Within MS2, CsCl-type CoAl (at 9 GPa) is found to have an electronic DOS in a window of about ±0.2 eV centered on the Fermi energy of 0.293 states/eV per atom and a mean magnitude of the group velocity on the Fermi surface of 2.865 10⁵ m/s.
orthorhombic Pb$_2$HfSnO$_6$ in Pmm2, no. 25 (+1% biaxial strain in the (010) plane) was studied in HSE06@PBE, where its calculated band-gap energy equals 3.92 eV.
monoclinic Al$_4$P$_2$AsSb in Cm, no. 8 was studied in PET-OMat-S (machine-learned potential) (remark: without LO-TO splitting), where its highest phonon wavenumber at q = 0 (without LO–TO splitting) equals 414 cm⁻¹.
Within PBEsol, γ-ZrH is found to have an electronic DOS in a window of about ±0.2 eV centered on the Fermi energy of 0.542 states/eV per atom.
rhombohedral In$_2$S$_3$ in R$\bar{3}$m, no. 166 (+1.5% biaxial strain in the (0001) plane, other dimensions held) was studied in LDA, where its lowest optical phonon frequency at Γ (imaginary shown as negative) equals -99.84 cm⁻¹.
Within SevenNet-l3i5+D3(BJ) (machine-learned potential), rhombohedral ScIn$_2$GaO$_6$ in R3, no. 146 (-1% uniaxial strain along [1-100]) is found to have an energy difference ΔE with respect to the unstrained lattice of 0.723 meV per atom and a uniaxial stress (tension positive) of -1.935 GPa.
Within MEAM (force field), β-CuPd (remark: without LO-TO splitting) is found to have a highest phonon wavenumber at q = 0 (without LO–TO splitting) of 176 cm⁻¹.
Within Stillinger-Weber (force field), trigonal Cd$_2$Zn$_2$S$_3$Se in P3m1, no. 156 (remark: without LO-TO splitting) is found to have a highest phonon wavenumber at q = 0 (without LO–TO splitting) of 430 cm⁻¹.
Within PBE, 4H-SiC in P63mc (started as P63mc) is found to have a relative energy E$_{rel}$ (reference: P3m1 structure) of -0.26 meV per atom.
Within PBEsol+U, rhombohedral BiFe$_2$AlO$_6$ in R3, no. 146 (+3.6% shear strain between [1-100] and [0001]) is found to have a maximum site-projected spin moment of 4.277 Bohr magnetons.
Within PBE, CsCl-type PdIn (+3% biaxial strain in the (001) plane) (remark: without LO-TO splitting) is found to have a highest phonon wavenumber at q = 0 (without LO–TO splitting) of 128 cm⁻¹.
Within PET-MAD-S 1.6 (machine-learned potential), InGaAsSb in Pm (-3% biaxial strain in the (010) plane) is found to have an average volume per atom of 27.5 Å³/atom.
alpha-quartz SiO$_2$ in P3$_1$21, no. 152 (+1.5% biaxial strain in the (0001) plane) was studied in non-SCC DFTB (tight binding), where its energy difference ΔE with respect to the unstrained lattice equals 1.277 meV per atom and its mean biaxial stress (tension positive) equals 1.074 GPa.
Within PBEsol, KSnF3 in Pm-3m is found to have a calculated E$_g$^dir of 1.488 eV.
trigonal MgZn$_2$O$_3$ in P3m1, no. 156 was studied in LDA (remark: doubtful: it includes the strain energy of another functional's geometry), where its E$_f$ equals -2.10 eV/atom.
Within AM05, monoclinic Sc$_2$AlBN$_4$ in Cm, no. 8 (remark: doubtful) is found to have an electron effective mass m* of 0.77 m_e.
B2 ScAl in Pm$\bar{3}$m, no. 221 was studied in MACE-MPA-0 (machine-learned potential), where its Voigt–Reuss–Hill shear modulus equals 54.36 GPa, its VRH Young's modulus equals 134.4 GPa, its second-order elastic constant C$_{11}$ equals 122.4 GPa, its second-order elastic constant C$_{12}$ equals 66.50 GPa, its second-order elastic constant C$_{44}$ equals 84.65 GPa and its Poisson's ratio (Voigt–Reuss–Hill average) equals 0.237.
Within SCAN, cubic MgNiCo$_4$O$_8$ in F$\bar{4}$3m, no. 216 is found to have a net magnetic moment μ of 0.14 μ_B/atom.
A sheet of CdSe was studied in PBEsol (remark: without LO-TO splitting), where its highest phonon wavenumber at q = 0 (without LO–TO splitting) equals 160 cm⁻¹.
Within PBEsol, monoclinic CdZn$_3$O$_4$ in Cm, no. 8 (-2% biaxial strain in the (100) plane) is found to have a distance from Cd to its farthest first-shell neighbor of 2.170 Å and an out-of-plane strain normal to (100) of 2.141 %.
tetragonal GeSe$_2$ in I$\bar{4}$2d, no. 122 (+1.5% uniaxial strain along [001]) was studied in PBEsol (remark: without LO-TO splitting), where its highest phonon wavenumber at q = 0 (without LO–TO splitting) equals 282 cm⁻¹.
monoclinic V$_2$Sb$_2$Fe$_2$O$_9$ in P2$_1$/c, no. 14 was studied in r2SCAN, where its calculated gap between occupied and unoccupied bands at the sampled k-points (may overestimate the band gap, reported as 0 below 0.1 eV) equals 0.47 eV.
rhombohedral CdPtF$_6$ in R$\bar{3}$, no. 148 was studied in PBE, where its E$_f$ equals -1.86 eV/atom.
tetragonal BaAl$_2$TiO$_6$ in P4/mmm, no. 123 was studied in PBE, where its average volume per atom equals 10.5 Å³/atom.